| Crystal | Space group | System | Theory | Remark | Result |
|---|---|---|---|---|---|
| lanthanum lutetium oxide | P3m1 | - | PBE | doubtful | mean electron effective mass 1.30 electron masses |
| Ni$_{5}$Pt$_{3}$Si$_{8}$ | Pm | Fe$_{\mathrm{Ni}}$ (site 5 of 5), site fraction 1/10 | PBE | - | density of states within about 0.4 eV of the Fermi level 0.294 states/eV per atom |
| Pt2Mo-type VNi2 | Immm | (001) surface, 11.3 Å film | PBEsol | - | work function 5.00 eV |
| PtNiAl2 | Pmmm | (110) surface, 6.4 Å film | PBEsol | - | calculated band gap 0.00 eV |
| SiGe$_{5}$N$_{8}$ | Pm | B$_{\mathrm{Ge}}$ (site 3 of 5), site fraction 1/10 | PBE | doubtful: the moment doesn't fit the electron count, so bands are partly filled on this k-mesh | calculated widest gap near the Fermi level 2.719 eV; calculated gap between filled and empty levels 0.000 eV |
| Sn$_{2}$GeSi | P3m1 | - | GFN1-xTB (tight binding) | - | elastic constant C44 17.80 GPa |
| defect stannite zinc thiogallate | - | (101) surface plane, 9.3 Å thick | MACE-MPA-0 (machine-learned potential) | - | surface energy 0.45 J/m² |
| TiOBr | - | sheet | r2SCAN | - | work function 4.84 eV |